DFT results

compound & case & method & electron affinity [eV] \\
\hline
boron monoselenide (BSe) & isolated sheet, two layers, turned 180°, Se over a hollow & r²SCAN+D3(BJ) & 3.0 \\
NpO2F2 & sheet, two layers, parallel, O over O & HSE06 & 6.1 \\
PbAt2 & sheet, two layers, parallel, At over a deeper At & r²SCAN+rVV10+SOC & 4.3 \\
Sb$_{2}$SSe$_{2}$ & isolated sheet, two layers, parallel, Se over Se & LDA & 4.9 \\
lutetium oxide bromide (LuOBr) & isolated sheet, two layers, parallel, Br over O & rVV10 & 3.5 \\
Te$_{2}$As$_{2}$S & isolated sheet, two layers, parallel, Te over Te & rVV10 & 4.3 \\
SrH2S2 & sheet, two layers, parallel, H over Sr & PBEsol+D3(BJ) & 1.4 \\
Pb$_{2}$Bi$_{2}$S$_{5}$ (lead bismuth sulfide) & isolated sheet, two layers, turned 180°, S over a deeper S & r2SCAN & 5.2 \\